Computed values

Calculations on an O atom (bonded to 3 Ga at 1.85 to 1.91 Å) in amorphous oxide of In and Ga in the atomic ratio 1:2 (quenched structure 8, no defects) with r2SCAN (remark: such values missed their lab check; a learned potential made the glass) yield a C_Q (e²qQ/h) of ¹⁷O of 6.09 MHz and a quadrupolar asymmetry parameter ηQ of 0.42.

Calculations on solid Ce(C13H32N3Si2)2(C6H16NSi) (C13H32N3Si2 has SMILES CC(C)N=C([N-]C(C)C)N([Si](C)(C)C)[Si](C)(C)C, C6H16NSi has SMILES CC(C)[N-][Si](C)(C)C) (molecular solid, space group: P21/c, formula units per primitive cell: 4) with PBE0-D4//rev-vdW-DF2 (remark: the same calculation in rev-vdW-DF2 missed its lab check on differences between like compounds) yield an energy of sublimation in the static-lattice approximation of 150.9 kJ/mol, a Δ_subH at 298 K (approximated by static Δ_subE − 2RT) of 145.9 kJ/mol and a ΔE_disp (D4 part of the static sublimation energy) of 186.3 kJ/mol.

Calculations on the etch step (*Ge)(*GeH)2GeH + NH3(g) → (*GeH)2GeH(NH2) + *GeH (NH3 breaking the Ge-Ge back bond) on H-covered Ge(110) with one adatom bound to each topmost Ge (A_cell = 1.36 nm²) with r2SCAN+rVV10 (remark: its k-points omit Γ, so the gap may be too wide) yield a highest occupied orbital energy of the initial slab on the absolute vacuum scale of -4.97 eV and a LUMO level of the slab before the etch step (E_vac = 0) of -2.84 eV.

Calculations on the gas-phase dissociation Fe(chd)(CO)3 → Fe(chd)(CO)2 + CO (chd: 1,3-cyclohexadiene) with r2SCAN-D4//ωB97X-D3(BJ) (remark: not checked against measurements; a ground state's spin is unsure) yield a BDE at 0 K of 2.22 eV.